Simulation summary

1. InAlSe₃ in P6₃/mmc: PBE+D3(BJ) elastic modulus C44 32.37 GPa, ν_VRH 0.349, vL (polycrystal) 4.249 km/s, speed of sound (shear waves, polycrystal) 2.047 km/s, θD from elastic constants 236.4 K
2. B3N2P in P63/mmc: GFN1-xTB (tight binding) (remark: doubtful: it relaxed to a cell whose proportions differ from the given one's by over 8%) elastic modulus C44 3.56 GPa, ν_VRH 0.351
3. MgSnBi₂ in R3m: PET-MAD-S 1.6 (machine-learned potential) elastic modulus C44 8.29 GPa, ν_VRH 0.345, vL (polycrystal) 2.617 km/s, speed of sound (shear waves, polycrystal) 1.274 km/s, θD from elastic constants 127.4 K
4. gold: PBEsol elastic modulus C44 35.65 GPa, ν_VRH 0.435, vL (polycrystal) 3.293 km/s, speed of sound (shear waves, polycrystal) 1.117 km/s, θD from elastic constants 147.2 K; vs experiment: C44 42.4 GPa (fcc, single crystal, 300 K), Poisson's ratio 0.412 (from Voigt-averaged single-crystal constants), longitudinal speed of sound 3240 m/s (293 K, hard drawn), transverse speed of sound 1200 m/s (293 K, hard drawn), Debye temperature 165 K (low-temperature value)
5. Ga₄TeSe₂S in P3m1: PET-MAD-S 1.6+D3(BJ) (machine-learned potential) elastic modulus C44 9.89 GPa
6. rock-salt hafnium mononitride in Fm3̄m: LAK elastic modulus C44 125.4 GPa, ν_VRH 0.256, vL (polycrystal) 6.035 km/s, speed of sound (shear waves, polycrystal) 3.458 km/s, θD from elastic constants 503.1 K; vs experiment: C44 150 GPa (rock salt), Poisson's ratio 0.25 (cubic), Debye temperature 421 K (B1, calorimetric, computed per mole of metal atoms, not per mole of all atoms, low-temperature specific heat)
7. TaNbSi2 in R-3m: PET-MAD-S 1.6 (machine-learned potential) elastic modulus C44 122.9 GPa
8. MgHg₂BeS₄ in P3m1: MACE-MPA-0+D3(BJ) (machine-learned potential) elastic modulus C44 12.10 GPa, ν_VRH 0.387, vL (polycrystal) 3.894 km/s, speed of sound (shear waves, polycrystal) 1.671 km/s, θD from elastic constants 200.8 K